amorphous In-Ga-Zn oxide (In:Ga:Zn = 1:4:1), In atom (bonded to 5 O; 3.58 Å from the defect) at an O vacancy (charge 0; the missing O was bonded to 3 Ga; nearest metals Ga at 1.4 Å, Ga at 1.7 Å, Ga at 2.4 Å, Ga at 3.5 Å and In at 3.6 Å) / r²SCAN (remark: not checked against measurements; a learned potential made the glass; with the core hole its sign may differ) / initial-state contribution to the In 1s binding energy shift from the average over In atoms in the defect-free film -0.08 eV / change in the atom's initial-state In 1s binding energy on introducing the defect 0.07 eV